DFT results

## TaIrCo6 in P4/mmm, No. 123
TM results
net spin moment: 0.8 μB/atom

## NbWRuNi5 in Pmm2, No. 25, biaxial ε_∥ = -1%, (001) plane
DFT-r2SCAN results
volume per atom: 12 Å^3/atom

## Hf2NiAl3 in R-3m, No. 166
MACE-MPA-0 (machine-learned potential) results
volume per atom: 16 Å^3/atom

## CaZnOTe in P63mc, No. 186
DFT-PBEsol results
wavenumber of the lowest-lying optical phonon at the Brillouin zone centre (negative if imaginary): 41.56 cm⁻¹
mean electronic dielectric constant ε_∞: 6.622
zero-frequency electronic refractive index (directional average): 2.573

## Sr4Sn3Si in Pmm2, No. 25, +1.5% [001] uniaxial strain
DFT-r2SCAN results
volume per atom: 33 Å^3/atom

## AuCuO2 in R-3m, No. 166
DFT (LDA) results
electronic DOS in a window of about ±0.2 eV centered on the Fermi energy: 0.489 states/eV per atom
Fermi-surface average of v_F: 3.326 10⁵ m/s

## MgLaScO4 in Aem2, No. 39
SevenNet-l3i5+D3(BJ) (machine-learned potential) results
heat of formation: -3.2 eV per atom

## Kr in Fm-3m, at 8 GPa
HSE06+D3 results
calculated min. direct gap: 9.311 eV
median of the energy distribution of optical transitions: 14.27 eV
lab value: Kr (solid, Fm-3m) at ambient pressure: band gap 11.7 eV (20 K, optical absorption)

## SnH3Br in Cmc21, No. 36
PBEsol+D3(BJ) results
electron effective mass m*: 0.35 m_0

## Ni7AuIn4 in P-6m2, No. 187
PET-OMat-S (machine-learned potential) results
heat of formation: 0.0 eV per atom

## 2H-YCuO2
DFT-PBEsol results
optical absorption threshold at 10 per micron: 2.855 eV
optical reflectance for 589 nm light: 18.82 %
index of refraction n for 589 nm light: 2.532
extinction coefficient at 589 nm: 0.000
index of refraction n for 193 nm light: 1.822

## CuSbAs2 in I-42d, No. 122, biaxial ε_∥ = -1.5%, (001) plane
DFT-HSE06 results
electronic DOS in a window of about ±0.2 eV centered on the Fermi energy: 0.024 states/eV per atom

## LaLuTa2N4O2 in Fmm2
r2SCAN+rVV10 results
median of the energy distribution of optical transitions: 5.110 eV

## Cs3WO8 in I-42m
TM results
electronic DOS in a window of about ±0.4 eV centered on the Fermi energy: 0.389 states/eV per atom

## AgAlSiTe4 in I-4, No. 82
PET-OMAD-S (machine-learned potential) results
heat of formation: -0.2 eV per atom

## CrMn3Ni2 in Amm2, No. 38, under 12 GPa
SCAN results
electronic DOS in a window of about ±0.2 eV centered on the Fermi energy: 1.179 states/eV per atom

## Ga2B2N3Sb in R3m
rev-vdW-DF2 results
volume per atom: 12 Å^3/atom

## Fe4IrCoSi2 in P-4m2
DFT-r2SCAN results
a-axis lattice constant: 4.003 Å
unit-cell parameter c: 5.737 Å
ρ: 9.584 g cm⁻³
mean nearest-neighbour distance: 2.436 Å

## Ni7Cu2 in P-31m, No. 162
DFT-HSE06 results
remark: doubtful: the cell isn't fully relaxed
net spin moment: 0.7 μB/atom

## CH4 in I-43m, at 1 GPa
rVV10 results
calculated min. direct gap: 7.854 eV

## ilmenite-type ZnTiO3 in R-3, No. 148, biaxial ε_∥ = +3%, (0001) plane
mBJ results
harmonic mean of the directional hole effective masses: 2.132 m_0

## Ti4N3 in R-3m
PET-MAD-S 1.6 (machine-learned potential) results
volume per atom: 11 Å^3/atom

## Ta2IrO6 in P-3m1
rMS-RPBEl results
volume per atom: 11 Å^3/atom

## CdGa4As4Se in R3m, No. 160
PET-OMAD-S (machine-learned potential) results
heat of formation: -0.3 eV per atom